First-principles data

Formula & Space group & System & Theory & Result \\
\hline
Zn2AuInTe4 & I-4, No. 82 & temperature: 600, bands: hse06, carriers: holes, doping: 19 & strained cells' stresses (r2SCAN+rVV10) & longitudinal modulus M passed to AMSET 79 GPa \\
BaAgTeF & P4/nmm, No. 129 & - & r²SCAN & formation energy -2.2 eV per atom \\
Rb2BaGeTe4 & P21212 & - & r2SCAN+rVV10 & net spin moment 0.0 μB per atom \\
MgBe3Se4 & Pmn21 & - & r2SCAN+rVV10 & computed minimum vertical gap between the valence and conduction bands 3.86 eV \\
Ir3Ge2Te & P21/c, No. 14 & (100) facet & DFT-LDA & surface energy σ 0.7 J m⁻² \\
Li2NiIr2Zn & Amm2, No. 38 & - & r²SCAN & volume per atom 13 Å³ per atom \\
La4SbO3SeF & P2, No. 3 & - & r²SCAN & volume per atom 21 Å³ per atom \\
MgAlB4 & P6/mmm, No. 191 & (10-13) facet & r²SCAN & workfunction 3.9 eV \\